Computed values

Compound & Symmetry & Functional & Result \\
\hline
tetragonal HfMgN$_{2}$ & I4$_{1}$/amd & a calculation of effective masses (r²SCAN on HSE06's structure, without spin-orbit coupling) & electron mass in the lightest direction 0.20 mₑ; electron mass in the heaviest direction 1.38 mₑ; density-of-states mass of the electrons 0.38 mₑ; electrons' distance to the next band at their edge 2.43 eV; electrons' least distance to the next band, among the states near their edge 2.07 eV; distance from the electrons' edge to the other spin's 0.00 eV \\
MgZnO2 & P3m1 & a calculation of effective masses (r²SCAN on HSE06's structure, without spin-orbit coupling) & electron mass in the lightest direction 0.29 mₑ; electron mass in the heaviest direction 0.31 mₑ; density-of-states mass of the electrons 0.29 mₑ; distance from the electrons' edge to the other spin's 0.00 eV; mean hole mass 1.90 mₑ; hole mass in the lightest direction 1.30 mₑ \\
orthorhombic LiGe$_{2}$N$_{3}$ & Cmc2$_{1}$ & r2SCAN & electron mass in the lightest direction 0.27 mₑ; electron mass in the heaviest direction 0.36 mₑ; electrons' distance to the next band at their edge 1.97 eV; electrons' least distance to the next band, among the states near their edge 1.86 eV; distance from the electrons' edge to the other spin's 0.00 eV; hole mass in the lightest direction 1.16 mₑ \\